Simulation summary

| Crystal | Symmetry | Case | Method | Result |
|---|---|---|---|---|
| Li2IrO3 | #11 | - | DFT (r2SCAN) | shear modulus 69 GPa; Young's modulus 176 GPa |
| NaCu4Zn5Sn2 | P4/mbm | (101) surface | DFT (r2SCAN) | workfunction 4.05 eV |
| Y2AlN | Cmcm | - | DFT (r2SCAN) | formation energy from the elements -1.13 eV per atom |
| Ti10Hg7N6 | P-6m2 | - | DFT (r2SCAN) | formation energy from the elements -1.11 eV per atom |